InGeSb (#198), using the AuGeSb cell parameters by PET-OMAD-S (machine-learned potential) -> lowest optical-branch frequency at the BZ center (negative for an imaginary mode) -41.62 cm-1
SrAg2Ga2 (#139) by PET-MAD-S 1.6 (machine-learned potential) (remark: doubtful: it relaxed to a cell whose proportions differ from the given one's by over 8%) -> volume 21.6 A^3/atom